Q: What does DFT (r2SCAN) give for Se segregated at the Σ5 (210)[001] symmetric tilt grain boundary in fcc Cu (most favorable interstitial site, 1 solute per 0.86 nm² of boundary) (remark: this method missed its lab check)?
A: The ΔE_seg (bulk Cu substitutional reference, negative = exothermic segregation) is -0.17 eV.